Calculated properties

Within ωB97M-V//ωB97X-D3(BJ), gaseous CoH2F (name: fluorodihydridocobalt) (remark: not checked against measurements; the double hybrid and the other functionals disagree; a ground state's spin is unsure; a species has a lower, rearranged form; spin-contaminated) is found to have an ionisation energy (vertical) of 10.11 eV.
Within r²SCAN-D4//ωB97X-D3(BJ), gaseous GeH2Me (name: dihydrido(methyl)germanium) (remark: not checked against measurements) is found to have an ionisation energy (vertical) of 8.28 eV, an ionization energy (adiabatic) of 7.43 eV, a vertical electron affinity of 0.67 eV, an adiabatic electron affinity EA_ad of 1.34 eV and an anion vertical detachment energy of 1.84 eV.